Simulation summary

orthorhombic Co$_6$CrMo$_2$Zn$_3$ (Cmmm) / DFT (PBEsol) / θ$_D$ from elastic constants 495.3 K
hexagonal cadmium(II) telluride (CdTe) (P6$_3$/mmc) / DFT (PBEsol) / θ$_D$ from elastic constants 139.1 K [experimental value: CdTe (F-43m): Debye temperature 160.8 K (from elastic constants, limit T to 0 K)]
orthorhombic CdO$_4$Zn$_3$ (Amm2) / DFT (PBEsol) / θ$_D$ from elastic constants 306.6 K
TiZnGa (P-6m2) / DFT (PBEsol) / θ$_D$ from elastic constants 477.1 K
tetragonal Al$_2$NbPt (P4/mmm) / DFT (PBEsol) / θ$_D$ from elastic constants 326.1 K
Pt2PdAu3 (P-3m1) / DFT (PBEsol) / θ$_D$ from elastic constants 214.0 K
CuPd (P-6m2) / DFT (PBEsol) / θ$_D$ from elastic constants 345.9 K
trigonal Hf$_2$O (P$\bar{3}$m1) / DFT (r2SCAN) / θ$_D$ from elastic constants 387.6 K
Sr5MgN2Sb2 (I4/mmm) / PET-OMat-S+D3(BJ) (machine-learned potential) / θ$_D$ from elastic constants 335.1 K
Al2B5N6P (R3m) / DFT (PBEsol) / θ$_D$ from elastic constants 1113 K
tetragonal AuBa$_2$Mg (P4/mmm) / DFT (PBEsol) / θ$_D$ from elastic constants 150.8 K
monoclinic AsBi$_3$Sn$_2$Zn$_2$ (C2) / PET-MAD-S 1.6 (machine-learned potential) / θ$_D$ from elastic constants 182.5 K
V2Fe (Fddd) / DFT (PBEsol) / θ$_D$ from elastic constants 453.8 K
K2ZrH6 (P-62m) / DFT (PBEsol) / θ$_D$ from elastic constants 430.6 K
TaCu2Al (P4/mmm) / DFT (PBEsol) / θ$_D$ from elastic constants 370.7 K
rhombohedral BaPbSe$_2$ (R$\bar{3}$m) / DFT (PBEsol) / θ$_D$ from elastic constants 200.0 K
cubic AlNiSn (F$\bar{4}$3m) / DFT (PBEsol) / θ$_D$ from elastic constants 369.5 K
tetragonal Al$_2$BP$_3$ (I$\bar{4}$m2) / DFT (r2SCAN) / θ$_D$ from elastic constants 655.5 K
tetragonal AsHf$_2$Nb (P4/mmm) / hybrid DFT (HSE06) / θ$_D$ from elastic constants 337.2 K
hexagonal FLaTe (P$\bar{6}$m2) / DFT-LDA / θ$_D$ from elastic constants 295.5 K
tetragonal Be$_2$S$_4$SeZn$_3$ (I$\bar{4}$m2) / DFT (PBEsol) / θ$_D$ from elastic constants 416.8 K
tetragonal MgTa$_3$ (P4/mmm) / hybrid DFT (HSE06) / θ$_D$ from elastic constants 283.4 K
rhombohedral BiCa$_2$I (R$\bar{3}$m) / DFT (PBEsol) / θ$_D$ from elastic constants 173.9 K
FeRu2In (R-3m) / MACE-MPA-0 (machine-learned potential) / θ$_D$ from elastic constants 367.0 K